Simulation summary

Sc4W2Si3C3 (C2/c) by DFT-r2SCAN -> 2p orbital population per C atom (occupied states) 3.3, centroid of the occupied C 2p PDOS (EF = 0) -3.72 eV
NaNiAl3Cl12 (P2_1/c) by r2SCAN+U+rVV10 -> average Na Bader charge 0.90 e, average Ni Bader charge 1.17 e, average Al Bader charge 2.46 e, average Cl Bader charge -0.79 e
K2EuI4 (Pbam) by r2SCAN+rVV10 -> occupied I 5p band centre relative to the VBM -3.65 eV
ScZrN2 (P4/mmm) by DFT-r2SCAN -> bulk modulus 242 GPa
Zr2Mn3Ge (P6_3/mmc) by DFT-r2SCAN -> average Zr Bader charge 1.17 e, average Mn Bader charge -0.35 e, average Ge Bader charge -1.29 e
La2NiAl7 (I41md) by DFT-r2SCAN -> DOS at the Fermi level 0.21 per eV per atom
Na3AcBi2S6 (C2/m) by r2SCAN+rVV10 -> average Na Bader charge 0.86 e, average Bi Bader charge 1.36 e, average Ac Bader charge 2.05 e, average S Bader charge -1.23 e
BaPd3O4 (Pm-3n) by DFT-r2SCAN -> plasma frequency 0.95 eV, RMS Fermi velocity 1.71 ×10⁵ m/s, ρλ 108 ×10⁻¹⁶ Ω m²
CsYFeCl6 (C2) by r2SCAN+U+rVV10 -> electron effective mass at 7° from the normal to the bc plane 11 m_e
Sc3Pd2Al3 (P-62m) by DFT-r2SCAN -> ε2^inter(0.5 eV) 60, ε2^inter(0.75 eV) 49, ε2^inter(1 eV) 51, ε2^inter(1.25 eV) 36, ε2^inter(1.5 eV) 29, ε2^inter(2 eV) 19
SrCa2GeO (P4/mmm) by DFT-r2SCAN -> B/G 1.21, longitudinal speed of sound 5.74 km/s, shear-wave speed cs 3.60 km/s, average sound velocity 3.97 km/s, ΘD 418 K, κ_min 0.90 W m⁻¹ K⁻¹
EuGd2BeO5 (P2_1/c) by DFT-r2SCAN -> average Bader volume of Eu 16.5 Å^3, average Bader volume of Gd 13.7 Å^3, average Bader volume of Be 1.3 Å^3, average Bader volume of O 12.6 Å^3
Mg3VBr8 (R-3m) by r2SCAN+U+rVV10 shifted to the HSE06 gap -> ordinary-ray index of refraction at a wavelength of 589 nm 1.88, nc(589 nm) 1.85
Ra3Mg2Sb4 (C2/m) by DFT-HSE06 -> computed band gap 0.00 eV
La2Sc2CSb2 (I4/mmm) by DFT-r2SCAN -> 400–700 nm absorption cross section per volume of a sphere in water in the small-particle limit 13 μm²/μm³, 700–1350 nm absorption cross section per volume of a sphere in water in the small-particle limit 9.7 μm²/μm³
La3Au2Sb3 (P6_3/mmc) by r2SCAN+rVV10 -> average La Bader charge 1.60 e, average Au Bader charge -0.95 e, average Sb Bader charge -0.97 e